Q: What does r2SCAN-D4/SMD//B3LYP-D4 give for Ga-O bond breaking by H₃PO₄(aq) in Ga₂O₃ modeled as a GaCl₂(H₂O)-OGa(OH)₂(H₂O) cluster (plus 3 explicit H2O, etchant conc. 1 M, route beginning with attachment of the incoming group to the metal) (remark: this method missed its lab check; a structure keeps a stray imaginary mode; the metal has fewer neighbors than in many solids, so may react far more easily than its film; the metal may hold too few waters; ωB97M-V's barriers on metals are below measured ones; forms with a further bridge, which can be much lower, were left out)?
A: The Δ‡G at 25 °C (greatest increase from the reactants or any preceding local minimum) is 34.2 kJ/mol and the log10 k (Eyring, per bond, k in s⁻¹, 25 °C, 1 M etchant) is 6.8.

Q: What does HSE06 on r2SCAN geometries give for an H atom (neighbours Zn at 1.73 Å (which has 4 O), In at 2.03 Å (5 O); nearest O at 2.66 and 2.68 Å) at an O vacancy holding one H (charge 0; as H on metal; the missing O was bonded to 3 In and 1 Zn; nearest metals Zn at 2.3 Å, In at 2.3 Å, In at 2.3 Å, In at 2.6 Å and In at 3.0 Å) in amorphous mixed oxide of indium, gallium and zinc in the atomic proportions 1:3:6 (remark: not checked against measurements; a learned potential made the glass; it may ionize in a larger cell; this form is never the stable one in HSE06)?
A: The one-third of the trace of the ¹H hyperfine tensor is 57.2 MHz, the smallest-magnitude eigenvalue of the ¹H hyperfine matrix is 53.3 MHz, the principal value of A(¹H) with the second-largest magnitude is 54.1 MHz and the A_max(¹H) (hyperfine principal value of largest magnitude) is 64.2 MHz.

Q: What does HSE06 on r2SCAN geometries give for Si on Ga's site at the Sb core of the 90° Shockley partial in GaSb (F-43m) (Burgers vector 1/6⟨112⟩, line along ⟨110⟩, glide plane (111), core structure: glide set, with the double-period reconstruction, one defect per 17.3 Å of line) (remark: not checked against measurements; an electronic state is unsure)?
A: The lowest-formation-energy charge state in the dislocation core, E_F at midgap is -1 e and the most stable charge state in the bulk with the Fermi level at mid-gap is 1 e.

Task: estimate the HSE06 on r2SCAN geometries result for a Ga atom (bonded to 5 O; 3.98 Å from the defect) at interstitial H (charge -1; as H on metal; nearest metals In at 1.8 Å, In at 1.9 Å, Ga at 2.9 Å, Ga at 3.0 Å and Ga at 3.1 Å) in amorphous In-Ga-Zn oxide (In:Ga:Zn = 3:2:1) (remark: such values missed their lab check; a learned potential made the glass; usually not the lowest form at this charge; includes a lasting rearrangement of the glass).
Answer: ⁷¹Ga quadrupole coupling C_Q (eQV_zz/h) -17.2 MHz

Q: What does r2SCAN+rVV10//rev-vdW-DF2 give for the reaction Rh(CH2CHCHCH2)(Cp)* → Rh(Cp)* + CH2CHCHCH2* on Rh(111) precovered with 12.7 H per nm² (1.57 nm² cell) (remark: the same calculation in rev-vdW-DF2 missed its lab check on clean surfaces' barriers; no saddle was found on the path; the slab's lower magnetic state isn't used; the clean surface's value is doubtful)?
A: The ΔE_max of the proposed path (covered − clean surface, gas-phase reference) is 2.08 eV.

Q: What does DD-PBE0 on HSE06 geometries give for the Re_Si defect in low quartz (SiO₂) (charge +1, spin 1, about C2 symmetry, nucleus: O with 1 Si at 1.66 Å and 1 Re at 1.83 Å, 1.83 Å from the atom with the most spin, mean of 2 alike)?
A: The a_iso(¹⁷O) is -7.96 MHz, the ¹⁷O dipolar hyperfine coupling T (A∥ = a_iso + 2T) is 7.45 MHz, the ¹⁷O quadrupole coupling constant is -5.67 MHz and the ∫(ρ↑ − ρ↓) dV over the atom's Voronoi cell is 0.154 electrons.

Task: estimate the transition-state theory with Eckart tunneling on r2SCAN-D4//ωB97X-D3(BJ) result for the gas-phase abstraction Rh(EtCp)(chd) + CH3 → Rh(cyclo[C(CH2CH2)CHCHCHCH])(chd) + CH4 (chd: 1,3-cyclohexadiene) (remark: not checked against measurements).
Answer: log10 of the high-pressure-limit rate constant (cm³ molecule⁻¹ s⁻¹) at 100 °C -18.5, log10 of the high-pressure-limit rate constant (cm³ molecule⁻¹ s⁻¹) at 200 °C -17.6, log10 of the high-pressure-limit rate constant (cm³ molecule⁻¹ s⁻¹) at 300 °C -17.0 and log10 of the high-pressure-limit rate constant (cm³ molecule⁻¹ s⁻¹) at 400 °C -16.4

Q: What does HSE06 on r2SCAN+rVV10 geometries give for antipolar orthorhombic (Pbca) HfO2 with Y on 12.5% of the cation sites and compensating vacancies on 3.12% of the O sites (clamped to the polar phase's (111) plane at 0% biaxial strain, in its own lowest orientation, one quasi-random Hf28Y4O62 cell) (remark: not checked against measurements)?
A: The energy difference from the polar Pca2_1 film, E − E_film(Pca2_1) is -1.4 meV per formula unit.

Q: What does transition-state theory on r2SCAN+rVV10 give for a single Fe atom adsorbed at the B step edge (triangular microfacet) of Ir(111) (remark: this method missed its lab check on barriers; the prefactor is assumed, and may be tenfold off)?
A: The Γ_ex per path for step descent at 25 °C is 0.24 s⁻¹, the Γ_ex per path for step descent at 100 °C is 100 s⁻¹, the Γ_ex per path for step descent at 250 °C is 100000 s⁻¹ and the Γ_ex per path for step descent at 400 °C is 4.7e+06 s⁻¹.

Task: estimate the LAK on r2SCAN geometries result for a Ga atom (neighbours O at 1.86, 1.89 and 1.92 Å; nearest metal Ga at 3.03 Å; 1.66 Å from the defect) with the most spin in its sphere at an O vacancy with one H 3.7 Å away (charge 0; as H on metal; the missing O was bonded to 3 Ga; the metals nearest to the vacant site are Ga at 1.7 Å, In at 2.2 Å, In at 2.3 Å, In at 3.0 Å and Ga at 3.4 Å) in amorphous indium gallium oxide with an atomic In:Ga ratio of 1:2 (remark: not checked against measurements; a learned potential made the glass; the isotropic part lacks core polarization; this form is never the stable one in HSE06).
Answer: isotropic hyperfine parameter for ⁶⁹Ga 2053 MHz, smallest-magnitude principal value of the ⁶⁹Ga hyperfine tensor 1983 MHz, intermediate-magnitude principal value of the ⁶⁹Ga hyperfine tensor 1987 MHz and ⁶⁹Ga hyperfine coupling A_zz (largest-magnitude principal value) 2189 MHz

Task: estimate the r2SCAN-D4/SMD//B3LYP-D4 result for the aqueous oxidation of the Ga-As bond of Ga(OH)2(H2O)-AsH2 (a cluster model of GaAs) by HO2⁻ (3 further explicit waters, etchant at 1 mol/L, multistep oxidation) (remark: this method missed its lab check; includes the metal's uptake of water; the metal may hold too few waters).
Answer: Gibbs energy of the first transition state relative to the separated reactants, As-O forms and O-O breaks, 25 °C 5.4 kJ/mol, Gibbs energy ΔG of transition state 2 (transfer of hydrogen) relative to the infinitely separated reactants at 25 °C -236.8 kJ/mol, Gibbs energy of intermediate II relative to the separated reactants, post-oxidant-cleavage, bond intact, no new non-water group on the metal, 25 °C -298.7 kJ/mol and Gibbs free energy of TS3 (Ga-O bond formation) relative to the separated reactants at 25 °C -270.6 kJ/mol

Task: estimate the HSE06 hybrid DFT result for Mg on Ga's site next to Sn on Ga's site in wurtzite GaN (P63mc) (in its lowest form at each charge) (remark: not checked against measurements).
Answer: lowest principal value of the force dipole tensor at defect charge q = 0 (positive when it dilates the crystal) 9.3 eV, intermediate principal elastic dipole component, charge 0 (sign convention: positive = expansive) 11.9 eV and largest principal value of the elastic dipole tensor in charge state 0 (positive for lattice expansion) 11.9 eV